DFT results

formula & space group & case & method & remark & result \\
\hline
AgMg$_{4}$SrZn$_{2}$ & No. 166 & - & BLYP & - & N(E) within ~0.4 eV of E$_{F}$ 0.427 states/eV per atom \\
Pt2Cu13 & P-1 & - & HISS & - & calculated bandgap 0.00 eV \\
PdNb2S6 & C2/m & neutral Nb vacancy, 27-atom cell & r2SCAN+rVV10 & - & average outward breathing displacement of the defect's nearest neighbours -0.119 Å; maximum host-atom displacement Δr$_{max}$ 1.511 Å \\
Ag$_{8}$Ga & No. 139 & (100) face, thickness t = 8.5 Å & DFT-HSE06 & - & N(E) within ~0.2 eV of E$_{F}$ 0.292 states/eV per atom \\
Ag$_{2}$Au$_{4}$Sn$_{3}$ & No. 12 & - & DFT-r2SCAN & - & atomic volume 20.4 Å³ per atom \\
Ge$_{2}$V$_{3}$W$_{3}$ & No. 155 & (10$\bar{1}$0) face, thickness t = 9.8 Å & DFT-PBEsol & - & WF 4.31 eV \\
La2TiRh4Si3 & C222 & Ga substituting for Si (5-fold site), 1 in 9 & DFT-HSE06 & - & N(E) within ~0.4 eV of E$_{F}$ 0.475 states/eV per atom \\
AgBiCu$_{4}$ & No. 216 & point defect $\mathrm{Ni_{Cu}}$, 1 out of 16 & DFT-PBEsol & - & N(E) within ~0.4 eV of E$_{F}$ 0.345 states/eV per atom \\
BaMg2Au & - & (001) film, about 13 Å thick (on the ordered crystal's own axes) & DFT-r2SCAN & - & calculated bandgap 0.00 eV \\
La$_{2}$MnPt$_{4}$Si$_{3}$ & No. 115 & point defect $\mathrm{La_{i}}$ (q = 0), 30-atom simulation cell, with respect to the elemental phases & DFT-r2SCAN & not the ground state; doubtful: this method may have relaxed the cell to another structure than the given one & E$_{form}$ 3.55 eV \\
CaGeNi & No. 129 & (100) face, thickness t = 12.4 Å & DFT-r2SCAN & - & N(E) within ~0.2 eV of E$_{F}$ 0.665 states/eV per atom \\
BiCuS$_{3}$Sr & No. 11 & (010) face, thickness t = 5.9 Å & DFT-HSE06 & - & calculated lowest direct bandgap 1.506 eV \\
In8MgSe7 & Cm & middle pair & BEEF-vdW & doubtful: it includes the strain energy of another functional's geometry & energy change ΔE on forming the pair from isolated defects -0.437 eV \\
Sc5In4Ga & P4/mmm & (101) surface, 9.4 Å film & DFT-r2SCAN & - & avg. NN distance r$_{NN}$ 2.982 Å; film thickness (nucleus to nucleus) 8.880 Å; minimum atomic pair distance r$_{min}$ 2.763 Å \\
Ag$_{2}$F$_{7}$K$_{3}$ & No. 68 & point defect $\mathrm{V_{K}}$ (q = 0) (9-fold site), 24 atoms/cell & DFT-PBEsol & - & average outward breathing displacement of the defect's nearest neighbours 0.073 Å; maximum host-atom displacement Δr$_{max}$ 0.344 Å \\
AuGa5Te8 & C2 & Sb substituting for Te (site 2 of 4), 1 in 16 & DFT-r2SCAN & - & calculated HOMO-LUMO energy gap ΔE$_{HL}$ 0.000 eV \\
Ti2VSi2Ge & Cmmm & - & optB88-vdW & - & N(E) within ~0.2 eV of E$_{F}$ 0.619 states/eV per atom \\
BeGeAs2 & I-42d & (110) surface, 3.8 Å film & MS2 & doubtful: it includes the strain energy of another functional's geometry & surface formation energy 0.78 J m-2 \\
C$_{3}$Hf$_{2}$Ta$_{2}$ & No. 2 & point defect $\mathrm{C_{i}}$ (q = 0), 35-atom simulation cell, with respect to the elemental phases & rev-vdW-DF2 & doubtful: it includes the strain energy of another functional's geometry & E$_{form}$ -1.21 eV \\
Pd$_{7}$Si$_{2}$Y & No. 139 & point defect $\mathrm{V_{Si}}$ (q = 0), 30 atoms/cell & r2SCAN+D3(BJ)-ATM & - & N(E) within ~0.4 eV of E$_{F}$ 0.274 states/eV per atom \\
BaNiGa2 & Cmcm & Fe substituting for Ni, 1 in 8 & r2SCAN+rVV10 & - & N(E) within ~0.4 eV of E$_{F}$ 0.557 states/eV per atom; spin polarisation near the Fermi level -2.94 %; maximum local spin moment 2.704 μ_B \\
CuLaO$_{3}$ & No. 40 & (010) face, thickness t = 19.0 Å & r2SCAN+rVV10 & - & ionization energy 4.87 eV \\
Mo2S2SeTe & Cm & - & HSE06+D3 & - & calculated lowest direct bandgap 1.761 eV \\
WMo2Ru5 & Fmm2 & - & DFT-HSE06 & - & formation enthalpy -0.04 eV per atom \\